Computed values

crystal	theory	remark	result
Mg diffusion in the Σ9 symmetric tilt grain boundary of fcc Al with (221) boundary plane and [1-10] tilt axis	PBEsol	the same calculation in r2SCAN missed its lab check	energy of the substitutional Mg above the most stable state of Mg there 0.00 eV; energy of the pair of substitutional Mg and a vacancy on Al sites above the most stable state of Mg there 0.10 eV; energy of the Mg interstitial or interstitialcy above the most stable state of Mg there 0.62 eV
Mg diffusion along the [1-100] symmetric tilt boundary with a (11-22) boundary plane in hcp Ru	PBEsol	the same calculation in r2SCAN missed its lab check	energy of the substitutional Mg above the most stable state of Mg there 0.00 eV; energy of the pair of substitutional Mg and a vacancy on Ru sites above the most stable state of Mg there 2.05 eV
Mg diffusion along the Σ17 (410)[001] symmetric tilt grain boundary in fcc Cu	RPBE	the same calculation in r2SCAN missed its lab check	energy of the substitutional Mg above the most stable state of Mg there 0.00 eV; energy of the pair of substitutional Mg and a vacancy on Cu sites above the most stable state of Mg there 0.37 eV; energy of the Mg interstitial or interstitialcy above the most stable state of Mg there 0.31 eV